{"formula": "RuTi", "sg": "Pm3̄m", "case": "Cl bound to the Ru vacancy, chlorine with 4 Ti and 1 Ru in its coordination shell", "xc": "r2SCAN", "vibrational energy ħω of Cl in the fixed host (lowest of three modes) [meV]": 29, "vibrational energy ħω of Cl in the fixed host (middle of three modes) [meV]": 35, "vibrational energy ħω of Cl in the fixed host (highest of three modes) [meV]": 35}